{"compound": "MgZnBr3Cl", "space_group": "P-1", "method": "PBE0", "remark": "doubtful: it includes the strain energy of another functional's geometry", "energy of mixing from MgZnCl4 and MgZnBr4 in the C2/m structure [meV/atom]": 8.448}